CsRbAl2S4 (C2) | DFT-HSE06 (remark: doubtful: it includes the strain energy of another functional's geometry) | ΔE_mix vs. C2/c RbAlS₂ and C2/c CsAlS₂ 2.965 meV atom⁻¹